Calculations on Rb$_3$Sc$_2$AlSb$_3$H$_3$ in R3, No. 146 with MS1 yield a V/N of 31.0 Å^3/atom. Calculations on Ca2AlTaO6 in Fm-3m with SG4 yield a V/N of 11.3 Å^3/atom. Calculations on W$_3$Te$_4$ in P6$_3$/m, No. 176 (+1.5% [1-100] uniaxial strain) with PBEsol yield a V/N of 23.5 Å^3/atom. Calculations on SnSi2 in P2/m with PBEsol yield a V/N of 24.4 Å^3/atom.